Calculated properties

baddeleyite-type hafnium(IV) oxide, substitutional tungsten impurity at the hafnium site next to a substitutional barium impurity at the hafnium site (W<sub>Hf</sub>–Ba<sub>Hf</sub>), -2 charge state, S = 1, near-C1 symmetry by r2SCAN on HSE06 geometries -> integrated spin density summed over all Ba sites 0.00 electrons, integrated spin density summed over all Hf sites 0.10 electrons, integrated spin density summed over all O sites 0.47 electrons, integrated spin density summed over all W sites 1.42 electrons